Calculated properties

| crystal | symmetry | system | observed | theory | remark | result |
|---|---|---|---|---|---|---|
| GeSe (germanium selenide) | P6_3mc, hexagonal | - | - | PW91 | doubtful: it includes the strain energy of another functional's geometry | energy relative to the rocksalt structure 112.8 meV/atom |
| GeS (germanium monosulfide) | F-43m, cubic | - | - | r2SCAN | doubtful: it includes the strain energy of another functional's geometry | energy relative to the rocksalt structure 300.2 meV/atom |
| BaS (barium sulfide) | P6_3/mmc, hexagonal | starting from the wurtzite structure | - | PBEsol | - | energy relative to the rocksalt structure 128.8 meV/atom |
| CsCl-type CsBr | Pm-3m | - | - | PBEsol | - | energy relative to the rocksalt structure 5.64 meV/atom |
| MgO (magnesium oxide) | F-43m, cubic | - | - | HSE06 | doubtful: it includes the strain energy of another functional's geometry | energy relative to the rocksalt structure 131.3 meV/atom |
| HfN | P63mc | - | - | r2SCAN+SOC | doubtful: it includes the strain energy of another functional's geometry | energy relative to the rocksalt structure 469.9 meV/atom |
| AgCl (silver chloride) | P6_3mc, hexagonal | - | - | revPBE | doubtful: it includes the strain energy of another functional's geometry | energy relative to the rocksalt structure -65.12 meV/atom |
| B2 lithium chloride | - | - | - | r2SCAN | - | energy relative to the rocksalt structure 312.4 meV/atom |
| GeTe (germanium telluride) | F-43m, cubic | - | - | PET-OMAD-S (machine-learned potential) | - | energy relative to the rocksalt structure 339.3 meV/atom |
| CaS (calcium sulfide) | F-43m, cubic | - | - | revPBE+D3(BJ) | - | energy relative to the rocksalt structure 407.3 meV/atom |
| wurtzite indium antimonide | P6_3mc, hexagonal | relaxed from Cmc2_1 | - | PBEsol | - | energy relative to the rocksalt structure -72.03 meV/atom |
| WC-type niobium nitride | P-6m2, hexagonal | - | - | PET-MAD-S 1.6 (machine-learned potential) | - | energy relative to the rocksalt structure -237.8 meV/atom |
| NaCl | P63/mmc | - | - | optB88-vdW | doubtful: it includes the strain energy of another functional's geometry | energy relative to the rocksalt structure 67.52 meV/atom |
| LaTe (lanthanum monotelluride) | Pm-3m, cubic | - | - | AM05 | doubtful: it includes the strain energy of another functional's geometry | energy relative to the rocksalt structure 87.93 meV/atom |
| B2 rubidium bromide | - | - | - | PBE | doubtful: it includes the strain energy of another functional's geometry | energy relative to the rocksalt structure 59.26 meV/atom |
| NaI | I41/amd | - | - | PET-OMAD-S (machine-learned potential) | doubtful: it includes the strain energy of another functional's geometry | energy relative to the rocksalt structure 130.0 meV/atom |
| wurtzite magnesium selenide | - | - | - | PET-OMAD-S+D3(BJ) (machine-learned potential) | - | energy relative to the rocksalt structure 122.2 meV/atom |
| galena (lead(II) sulfide) | Fm-3m, cubic | initially R3m | Poisson's ratio = 0.267 (treated as isotropic solid), longitudinal speed of sound = 3.77 km/s (galena), transverse speed of sound = 1.84 km/s (cubic, 298 K), Debye temperature = 225 K (cubic NaCl, calorimetric, 3-D Debye fit to heat capacity, 50 K to room temperature) | r2SCAN | - | energy relative to the rocksalt structure 0.00 meV/atom; Poisson's ratio (Hill average) 0.267; longitudinal speed of sound in a polycrystal 3.743 km/s; transverse speed of sound in a polycrystal 2.112 km/s; elastic Debye temperature 234.8 K |
| rock-salt PbSe | Fm-3m | started as Pnma | - | LDA | doubtful: it includes the strain energy of another functional's geometry | energy relative to the rocksalt structure 2.53 meV/atom |
| YN (yttrium nitride) | P6_3/mmc, hexagonal | initially NiAs-type | - | PET-OMAD-S (machine-learned potential) | - | energy relative to the rocksalt structure 366.6 meV/atom |
| CsCl-type potassium bromide | - | - | - | PET-OMat-S (machine-learned potential) | - | energy relative to the rocksalt structure 72.05 meV/atom |
| WC-type vanadium nitride | - | - | - | GFN1-xTB (tight binding) | - | energy relative to the rocksalt structure 130.2 meV/atom |
| AlN (aluminum nitride) | P-6m2, hexagonal | - | - | LDA | doubtful: it includes the strain energy of another functional's geometry | energy relative to the rocksalt structure 690.0 meV/atom |
| B2 lead telluride | - | - | - | RPBE | doubtful: it includes the strain energy of another functional's geometry | energy relative to the rocksalt structure 260.1 meV/atom |
| ScN (scandium nitride) | P-6m2, hexagonal | - | - | r2SCAN | doubtful: it includes the strain energy of another functional's geometry | energy relative to the rocksalt structure 548.2 meV/atom |